Calculated properties

With r2SCAN on r2SCAN+rVV10 geometries, we obtain for a free-standing (001) film of 6 cation layers cut from polar orthorhombic (Pca21) HfO2 (polar axis c, 1×2 cell, with 2 × (OH⁻ added on the positive face and H⁺ added on the negative face), doped with 1 Ti for Hf per 52 Å² cell, dopants in the outermost cation layer at the polarization's negative face) (remark: the same calculation in r2SCAN+rVV10 missed its lab check) an energy of Ti segregation from the film's central layers (negative if exothermic) of -0.630 eV per Ti.
With PBEsol on r2SCAN+rVV10 geometries, we obtain for a freestanding (100)-oriented ZrO₂ thin film 6 cation layers thick, cut from the ferroelectric orthorhombic Pca2_1 phase (polar axis c, 1×2 cell, bare, doped with 1 Ti for Zr per 51 Å² cell, dopants in the second cation layer) (remark: the same calculation in r2SCAN+rVV10 missed its lab check; the doped film is only metastable; includes the doped film's leaving its phase with the dopants in the middle) an energy of Ti segregation from the film's central layers (negative if exothermic) of 0.467 eV per Ti.
With r2SCAN on r2SCAN+rVV10 geometries, we obtain for a substrate-free Hf₀.₅Zr₀.₅O₂ film 6 cation layers thick, cut parallel to the (-111) plane of the monoclinic P21/c crystal (Hf and Zr in alternate planes, bare, doped with 1 Ti for Hf per 44 Å² cell, dopants in the second cation layer) (remark: the same calculation in r2SCAN+rVV10 missed its lab check) an energy of Ti segregation from the film's central layers (negative if exothermic) of 0.021 eV per Ti.